First-principles data

Task: estimate the r2SCAN result for rhombohedral SnZrO<sub>3</sub> (R3m, No. 160) (-1% biaxial strain in the (0001) plane).
Answer: minimum optical phonon frequency ω<sub>min</sub> at the Γ point (imaginary modes negative) 152.4 1/cm, direction-averaged optical dielectric constant 5.317, direction-averaged n(0) 2.306 and signed birefringence (n<sub>ε</sub> − n<sub>ω</sub>) -0.103

Q: What does PBE0 give for rhombohedral YLuO<sub>3</sub> (R3c, No. 161) (+1.5% uniaxial strain along [11-20]) (remark: doubtful: it includes the strain energy of another functional's geometry)?
A: The elastic strain energy is 0.853 meV atom⁻¹.